{"formula": "Fe2ThGe2", "sg": "I4/mmm, tetragonal", "case": "neutral Th vacancy (V_Th), 25-atom supercell", "xc": "HSE06", "D(E) averaged from about 0.4 eV below to about 0.4 eV above EF [states/eV per atom]": 0.469}
{"formula": "CoPt3", "sg": "Pm-3m", "experiment": "ordered moment 1.64 μB (L1_2 ordered, for Co, bulk, chemically ordered, polarized neutron scattering)", "xc": "WC", "D(E) averaged from about 0.4 eV below to about 0.4 eV above EF [states/eV per atom]": 1.354, "DOS spin polarization near EF [%]": -43.62, "max. atomic spin moment ms [μ_B]": 1.931}
{"formula": "L12 TaRh3", "sg": "Pm-3m", "xc": "HSE12", "D(E) averaged from about 0.4 eV below to about 0.4 eV above EF [states/eV per atom]": 0.335}
{"formula": "Ga3Cu2Zr2", "sg": "P21/m, monoclinic", "case": "neutral native Ga interstitial (Ga_i), 28-atom supercell", "xc": "PBEsol", "remark": "doubtful: the average over energy may be far from the value at the Fermi level itself, and can even change the other way", "D(E) averaged from about 0.4 eV below to about 0.4 eV above EF [states/eV per atom]": 0.306}